Calculated properties

[binary-encounter-Bethe (BEB) theory on G0W0 levels//ωB97X-D3(BJ)] gaseous Mg(NH2)(OiPr), name: amido(isopropoxo)magnesium (remark: this method missed its lab check): maximum total electron-impact ionization cross section = 16.7 Å²
[binary-encounter-Bethe (BEB) theory on G0W0 levels//ωB97X-D3(BJ)] gaseous TaHCl2, name: dichlorohydridotantalum (remark: not checked against measurements): maximum total electron-impact ionization cross section = 12.6 Å², position of the maximum in the electron ionisation cross-section = 66 eV
[binary-encounter-Bethe (BEB) theory on G0W0 levels//ωB97X-D3(BJ)] gaseous RuO, name: ruthenium monoxide (remark: not checked against measurements): maximum total electron-impact ionization cross section = 8.33 Å², position of the maximum in the electron ionisation cross-section = 77 eV
[binary-encounter-Bethe (BEB) theory on Hartree-Fock orbitals with an ωB97M-V threshold] gaseous GaClI2, name: chlorodiiodogallium (remark: this method missed its lab check): maximum total electron-impact ionization cross section = 15.4 Å²
[binary-encounter-Bethe (BEB) theory on Hartree-Fock orbitals with an ωB97M-V threshold] gaseous InCl(OiPr), name: chloro(isopropoxo)indium (remark: this method missed its lab check): maximum total electron-impact ionization cross section = 16.1 Å²
[binary-encounter-Bethe (BEB) theory on G0W0 levels//ωB97X-D3(BJ)] gaseous MnBr, name: manganese monobromide (remark: not checked against measurements): maximum total electron-impact ionization cross section = 8.58 Å², position of the maximum in the electron ionisation cross-section = 60 eV
[binary-encounter-Bethe (BEB) theory on G0W0 levels//ωB97X-D3(BJ)] gaseous RhO3, name: rhodium trioxide (remark: not checked against measurements; spin-contaminated): maximum total electron-impact ionization cross section = 9.15 Å², position of the maximum in the electron ionisation cross-section = 97 eV
[binary-encounter-Bethe (BEB) theory on Hartree-Fock orbitals with an ωB97M-V threshold] gaseous CdF, name: cadmium monofluoride (remark: this method missed its lab check): maximum total electron-impact ionization cross section = 5.16 Å²
[binary-encounter-Bethe (BEB) theory on Hartree-Fock orbitals with an ωB97M-V threshold] gaseous ScCp2H, name: bis(cyclopentadienyl)hydridoscandium (remark: not checked against measurements): maximum total electron-impact ionization cross section = 25.6 Å², position of the maximum in the electron ionisation cross-section = 72 eV
[binary-encounter-Bethe (BEB) theory on Hartree-Fock orbitals with an ωB97M-V threshold] gaseous Ti(GeH3)(NMe2)3, name: tris(dimethylamido)(germyl)titanium (remark: not checked against measurements): maximum total electron-impact ionization cross section = 30.9 Å², position of the maximum in the electron ionisation cross-section = 73 eV
[binary-encounter-Bethe (BEB) theory on G0W0 levels//ωB97X-D3(BJ)] gaseous TaCl4I, name: tetrachloroiodotantalum (remark: not checked against measurements): maximum total electron-impact ionization cross section = 23.2 Å², position of the maximum in the electron ionisation cross-section = 65 eV
[binary-encounter-Bethe (BEB) theory on G0W0 levels//ωB97X-D3(BJ)] gaseous ReF3, name: rhenium trifluoride (remark: not checked against measurements): maximum total electron-impact ionization cross section = 8.87 Å², position of the maximum in the electron ionisation cross-section = 97 eV